Calculated properties

| Crystal | Space group | Theory | Computed energy gap [eV] | experiment |
|---|---|---|---|---|
| rhombohedral KIO$_{3}$ | - | DD-RSH-CAM with spin-orbit coupling | 4.87 | KIO3 (P1): optical gap = 4.02 eV (single crystal, 298 K, optical absorption edge) |
| spinel CdAl$_{2}$O$_{4}$ | - | DD-r2SCANH with spin-orbit coupling | 5.95 | - |
| RbAl(SO4)2 | P-3m1 | DD-r2SCANH with spin-orbit coupling | 10.58 | - |
| MgSO$_{4}$ | #167 | hybrid DFT (HSE06) | 7.56 | - |
| Pb$_{2}$ZnWO$_{6}$ | #225 | hybrid DFT (HSE06) | 3.74 | - |
| rock-salt ThP | - | DFT (r2SCAN) | 0.00 | band gap = 0 eV (rocksalt, metallic, no gap) |
| Tl$_{2}$Cu$_{2}$GeS$_{4}$ | #13 | DD-r2SCANH with spin-orbit coupling | 1.27 | - |
| Cd$_{3}$Br$_{2}$ | #164 | DD-RSH-CAM with spin-orbit coupling | 0.48 | - |